First-principles data

Q: What does r2SCAN+rVV10 give for a free-standing (001) slab of monoclinic (P21/c) Hf0.5Zr0.5O2 with 8 cation layers (hafnium planes alternating with zirconium planes, each surface having 2 oxygen atom(s) per 27 Å² cell replaced with 2 fluorine atoms apiece) (remark: not checked against measurements)?
A: The average cation Bader charge in cation layer 7 (counted from the surface with the higher vacuum level) is 2.66 e and the average cation Bader charge in cation layer 8 (counted from the surface with the higher vacuum level) is 2.76 e.

Task: estimate the r2SCAN+rVV10 result for a freestanding (011)-oriented HfO2 thin film 8 cation layers thick, cut from the ferroelectric orthorhombic Pca2_1 phase (polar c axis, NH2⁻ groups added to the positive face and H⁺ ions to the negative face, 1 of each per 37 Å² surface cell) (remark: not checked against measurements).
Answer: average Bader charge on the cations of cation plane 7, counting from the surface with positive polarization charge 2.67 e and average Bader charge on the cations of cation plane 8, counting from the surface with positive polarization charge 2.61 e

Q: What does r2SCAN+rVV10 give for a freestanding (011)-oriented ZrO2 thin film 8 cation layers thick, cut from the ferroelectric orthorhombic Pca2_1 phase (polar direction c, 38 Å² surface cell with 1 H⁺ attached to the negative face and 1 Cl⁻ to the positive face) (remark: not checked against measurements)?
A: The average Bader charge on the cations of cation plane 7, counting from the surface with positive polarization charge is 2.69 e and the average Bader charge on the cations of cation plane 8, counting from the surface with positive polarization charge is 2.62 e.